Simulation summary

At the rev-vdW-DF2 level, CH3CHO adsorbed on Al/Co-terminated CoAl(110) shows an adsorption zero-point energy difference, adsorbed minus free state of 0 eV, a net atoms-in-molecules (AIM) charge of the adsorbate of -0.97 e, a Δφ on adsorption at 0.91 nm² per adsorbate of -0.51 eV and a largest harmonic frequency of the adsorbed species of 3024 cm-1.
At the rev-vdW-DF2 level, MoOBr2 adsorbed on Si-terminated hexagonal MoSi2(10-11) shows an adsorption zero-point energy difference, adsorbed minus free state of 0.04 eV, a net atoms-in-molecules (AIM) charge of the adsorbate of -1.38 e, a Δφ on adsorption at 1.07 nm² per adsorbate of 0.29 eV and a largest harmonic frequency of the adsorbed species of 612 cm-1.